Computed values

Si0.5Ge0.5(100)-(2×1), with one H on each dimer atom, etch step (*Si)Si(OH)3 + H2O(g) → *SiH + Si(OH)4(g) (H2O breaking the last Si-Si back bond; once the site has reacted with 2 H2O), at the Si that starts bonded to O at 1.63, O at 1.64, O at 1.64 and Si at 2.35 Å, whose 2.35 Å bond breaks, 1.22 nm² cell
functional: r2SCAN+rVV10
remark: may include the relief of strain in an etched pit; one random arrangement of the alloy
equilibrium length of the product's new Si-H bond: 1.48 Å

Si(110), with one H on each top Si atom, etch step (*Si)SiH3 → *SiH + SiH2(g) (SiH2 leaving; once the site has reacted with 2 H2), 1.25 nm² cell
functional: r2SCAN+rVV10
remark: may include the relief of strain in an etched pit
equilibrium length of the product's new Si-H bond: 1.49 Å